{"formula": "BaSrMg2", "case": "(010) thin film, about 8 Å thick (on the ordered crystal's own axes), with Ca for the outermost Ba", "xc": "GGA-PBE", "electronic DOS in a window of about ±0.2 eV centered on the Fermi energy [states/eV per atom]": 0.892}
{"formula": "TaMoN", "sg": "P4/nmm", "case": "(100) surface, 6.1 Å film", "xc": "r2SCAN meta-GGA", "electronic DOS in a window of about ±0.2 eV centered on the Fermi energy [states/eV per atom]": 0.621}
{"formula": "AlB2-type ScB2(11-20) surface", "case": "10.9 Å film", "xc": "GGA-PBE", "remark": "doubtful", "electronic DOS in a window of about ±0.2 eV centered on the Fermi energy [states/eV per atom]": 0.369}
{"formula": "TaW2", "sg": "P-3m1", "xc": "r2SCAN meta-GGA", "electronic DOS in a window of about ±0.2 eV centered on the Fermi energy [states/eV per atom]": 0.440}
{"formula": "hexagonal LaGa2", "sg": "P6/mmm", "xc": "GGA-PBE", "electronic DOS in a window of about ±0.2 eV centered on the Fermi energy [states/eV per atom]": 0.546, "⟨vF⟩ [10⁵ m/s]": 4.561}
{"formula": "trigonal PbSiGe2", "sg": "P3m1", "xc": "r2SCAN+SOC", "electronic DOS in a window of about ±0.2 eV centered on the Fermi energy [states/eV per atom]": 0.124}
{"formula": "tetragonal InSn(110) surface", "sg": "P4/mmm", "case": "7.0 Å film", "xc": "GGA-PBE", "electronic DOS in a window of about ±0.2 eV centered on the Fermi energy [states/eV per atom]": 0.471}
{"formula": "tetragonal PdSi(001) surface", "sg": "P4/nmm", "case": "10.1 Å film", "xc": "PW91", "remark": "doubtful", "electronic DOS in a window of about ±0.2 eV centered on the Fermi energy [states/eV per atom]": 0.231}
{"formula": "cubic VPtSi(110) surface", "sg": "F-43m", "case": "10.3 Å film", "xc": "GGA-PBE", "remark": "doubtful", "electronic DOS in a window of about ±0.2 eV centered on the Fermi energy [states/eV per atom]": 0.767, "spin polarization ratio near the Fermi energy [%]": 4.42, "highest spin magnetic moment among all atomic sites [Bohr magnetons]": 1.817}
{"formula": "PtCuSn2", "sg": "P-3m1", "case": "(10-10) surface, 10.6 Å film", "xc": "DFT-LDA", "remark": "doubtful: the k-mesh, or the interpolation on it, may be too coarse", "electronic DOS in a window of about ±0.2 eV centered on the Fermi energy [states/eV per atom]": 0.469}
{"formula": "Co3Se4", "case": "(001) thin film, about 11 Å thick", "xc": "r2SCAN meta-GGA", "electronic DOS in a window of about ±0.2 eV centered on the Fermi energy [states/eV per atom]": 0.534, "spin polarization ratio near the Fermi energy [%]": 0.42}
{"formula": "Co", "case": "(001) film, about 10 Å thick", "xc": "rVV10", "electronic DOS in a window of about ±0.2 eV centered on the Fermi energy [states/eV per atom]": 1.116, "spin polarization ratio near the Fermi energy [%]": -73.27, "highest spin magnetic moment among all atomic sites [Bohr magnetons]": 1.814}
{"formula": "Li2CuO2", "sg": "Immm", "xc": "GGA-PBE", "electronic DOS in a window of about ±0.2 eV centered on the Fermi energy [states/eV per atom]": 0.614}
{"formula": "CaF2-type NiSi2(111) surface", "case": "12.6 Å film", "xc": "r2SCAN meta-GGA", "electronic DOS in a window of about ±0.2 eV centered on the Fermi energy [states/eV per atom]": 0.293}
{"formula": "tetragonal ZrRuNiSi2", "sg": "I-4m2", "xc": "GGA-PBE", "electronic DOS in a window of about ±0.2 eV centered on the Fermi energy [states/eV per atom]": 0.490, "Voigt–Reuss–Hill shear modulus [GPa]": 93.81, "E_VRH [GPa]": 240.4, "elastic tensor component C11 [GPa]": 282.9, "elastic tensor component C12 [GPa]": 133.6, "elastic tensor component C13 [GPa]": 124.2}
{"formula": "body-centered tetragonal In", "xc": "r2SCAN meta-GGA", "electronic DOS in a window of about ±0.2 eV centered on the Fermi energy [states/eV per atom]": 0.432, "⟨vF⟩ [10⁵ m/s]": 15.41}
{"formula": "tetragonal Li4RhH4(001) surface", "sg": "I4/m", "case": "4.1 Å film", "xc": "GGA-PBEsol", "electronic DOS in a window of about ±0.2 eV centered on the Fermi energy [states/eV per atom]": 0.240}
{"formula": "monoclinic PtPdSi2(001) surface", "sg": "P21/m", "case": "12.1 Å film", "xc": "GGA-PBE", "electronic DOS in a window of about ±0.2 eV centered on the Fermi energy [states/eV per atom]": 0.406}
{"formula": "BaSi", "case": "(100) thin film, about 8 Å thick, with Y for the outermost Ba", "xc": "DFT-LDA", "electronic DOS in a window of about ±0.2 eV centered on the Fermi energy [states/eV per atom]": 1.125}
{"formula": "C49 HfSi2", "sg": "Cmcm", "case": "(001) surface, 9.1 Å film", "xc": "vdW-DF", "remark": "doubtful", "electronic DOS in a window of about ±0.2 eV centered on the Fermi energy [states/eV per atom]": 0.301}
{"formula": "AlCu", "case": "(11-20) film, about 8 Å thick", "xc": "r2SCAN meta-GGA", "electronic DOS in a window of about ±0.2 eV centered on the Fermi energy [states/eV per atom]": 0.345}
{"formula": "orthorhombic Ti2Pd3(001) surface", "sg": "Cmcm", "case": "6.9 Å film", "xc": "GGA-PBE", "electronic DOS in a window of about ±0.2 eV centered on the Fermi energy [states/eV per atom]": 1.051}
{"formula": "L12 Pd3Fe(111) surface", "sg": "Pm-3m", "case": "4.5 Å film", "xc": "LDA (VWN)", "electronic DOS in a window of about ±0.2 eV centered on the Fermi energy [states/eV per atom]": 1.088, "spin polarization ratio near the Fermi energy [%]": -56.46, "highest spin magnetic moment among all atomic sites [Bohr magnetons]": 3.302}
{"formula": "PdNi", "sg": "R-3m", "xc": "DFT-LDA", "electronic DOS in a window of about ±0.2 eV centered on the Fermi energy [states/eV per atom]": 1.601, "⟨vF⟩ [10⁵ m/s]": 2.928, "spin polarization ratio near the Fermi energy [%]": -74.17, "highest spin magnetic moment among all atomic sites [Bohr magnetons]": 0.760}
{"formula": "tetragonal NbNiAl2(100) surface", "sg": "I-4m2", "case": "3.8 Å film", "xc": "r2SCAN meta-GGA", "remark": "doubtful", "electronic DOS in a window of about ±0.2 eV centered on the Fermi energy [states/eV per atom]": 0.465}
{"formula": "PdNiGe2", "sg": "Pmn21", "case": "(100) surface, 7.0 Å film", "xc": "GGA-PBEsol", "electronic DOS in a window of about ±0.2 eV centered on the Fermi energy [states/eV per atom]": 0.465}
{"formula": "HfSeTe", "sg": "P3m1", "case": "sheet, 4 layers", "xc": "DFT-LDA", "electronic DOS in a window of about ±0.2 eV centered on the Fermi energy [states/eV per atom]": 0.227}
{"formula": "rock-salt HfN", "xc": "revPBE", "electronic DOS in a window of about ±0.2 eV centered on the Fermi energy [states/eV per atom]": 0.302, "⟨vF⟩ [10⁵ m/s]": 11.03}
{"formula": "tetragonal rutile VO2(100) surface", "case": "11.5 Å film", "xc": "DFT-LDA", "electronic DOS in a window of about ±0.2 eV centered on the Fermi energy [states/eV per atom]": 0.528, "spin polarization ratio near the Fermi energy [%]": 73.01, "highest spin magnetic moment among all atomic sites [Bohr magnetons]": 1.227}
{"formula": "AlFe", "sg": "Pm-3m", "case": "(110) surface, 6.0 Å film", "xc": "GGA-PBEsol", "electronic DOS in a window of about ±0.2 eV centered on the Fermi energy [states/eV per atom]": 1.266, "spin polarization ratio near the Fermi energy [%]": -69.81, "highest spin magnetic moment among all atomic sites [Bohr magnetons]": 1.756}
{"formula": "Au2CuSn3", "sg": "P-3m1", "case": "(10-10) surface, 3.7 Å film", "xc": "r2SCAN meta-GGA", "remark": "doubtful", "electronic DOS in a window of about ±0.2 eV centered on the Fermi energy [states/eV per atom]": 0.574}
{"formula": "IrCoSi4", "sg": "P4/mmm", "case": "(101) surface, 9.6 Å film", "xc": "r2SCAN meta-GGA", "remark": "doubtful: the cell's symmetry or starting geometry may have kept it from a lower structure", "electronic DOS in a window of about ±0.2 eV centered on the Fermi energy [states/eV per atom]": 0.429}